Calculated properties

compound	space group	functional	onset of direct absorption at 1 per μm [eV]	computed onset above band gap [eV]	onset of direct absorption at 10 per μm [eV]	direct absorption at 589 nm [per μm]	efficiency of an ideal solar cell 0.5 μm thick by direct absorption [%]
Y(OH)2I	P21/m	r²SCAN+rVV10 shifted to the HSE06 gap	4.17	0.56	4.91	0.00	0.1